Simulation summary

At the r2SCAN level, BeCdZn₂S₄ (space group R3m) (-1.5% biaxial strain in the (0001) plane) shows a lowest optical phonon at the zone centre (negative if imaginary) of 40.58 cm⁻¹, a mean electronic relative permittivity of 5.408, a long-wavelength refractive index (mean over directions) of 2.326 and a birefringence (extraordinary less ordinary index) of 0.080.

According to r2SCAN, CdMgSTe (space group Pmm2) (-2.25% biaxial strain in the (100) plane, other dimensions held) has a mean distance to the nearest neighbour of 2.545 Å, a shortest distance from S to its first shell of neighbours of 2.447 Å and a longest distance from S to its first shell of neighbours of 2.564 Å.

At the LDA level, HfTaN (space group Pmn2₁) (on the lattice of HfZrN) shows a density of states within about 0.2 eV of the Fermi level of 0.507 states/eV per atom.

At the r2SCAN level, Sc2InAl2N5 (space group I4mm) shows a volume of 10.6 Å³ per atom.

According to r²SCAN+D3(BJ)-ATM, In4PSb3 (space group P-4m2) (remark: doubtful: the gap is so narrow that the bands may be crossed or inverted) has a calculated smallest direct gap of 0.107 eV.

According to PBEsol, CdSiP2 (space group I-42d) has a calculated smallest direct gap of 1.244 eV. In the lab, it shows a smallest direct gap of 2.75 eV (chalcopyrite, 300 K, A, B, C transitions unresolved, electroreflectance).

According to PBEsol, Zr₂Zn₃Ge (space group Pmm2) has a formation energy of -0.44 eV per atom.

At the WC level, Ba₂Ca₂P₂O (space group I4/mmm) shows a mean electron effective mass of 0.17 electron masses.

According to PET-MAD-S 1.6 (machine-learned potential), Ba2ZnWS6 (space group Fm-3m) has a longitudinal speed of sound in a polycrystal of 4.654 km/s, a transverse speed of sound in a polycrystal of 2.370 km/s and an elastic Debye temperature of 279.4 K.

According to SevenNet-0+D3(BJ) (machine-learned potential), LiNa₂BiCl₆ (space group R3) (remark: without LO-TO splitting) has a highest zone-center phonon frequency of 255 cm⁻¹.

At the r2SCAN level, YCu4Zn2 (space group I4/mmm) shows a volume of 14.4 Å³ per atom.

According to PET-OMat-S (machine-learned potential), SrLiBi (space group P6̄m2) (remark: without LO-TO splitting) has a highest zone-center phonon frequency of 349 cm⁻¹.

At the PBEsol level, V₆Mo₃ZnW₂ (space group Immm) shows a bulk modulus of 231 GPa.

According to HSE06, Mo₃Ni (space group Pm3̄n) (on the lattice of Ta3Ni) (remark: doubtful: the cells may be in different spin or electronic states, so their differences needn't come from the stated change) has a density of states within about 0.2 eV of the Fermi level of 0.878 states/eV per atom.

According to SOGGA11, WV2TaC4 (space group R3m) has a volume of 10.2 Å³ per atom.

According to HSEsol, Rh2NiAl3 (space group P4/mmm) has a density of states within about 0.4 eV of the Fermi level of 0.252 states/eV per atom.